| Crystal | Space group | System | Theory | Density of states within about 0.2 eV of the Fermi level [states/eV per atom] | Mean Fermi velocity [10⁵ m/s] | Spin polarisation near the Fermi level [%] | Largest spin moment on one atom [μB] |
|---|---|---|---|---|---|---|---|
| AsMnPV | P3m1 | at 6 gigapascals | optB86b-vdW | 0.711 | 2.270 | 10.12 | 1.597 |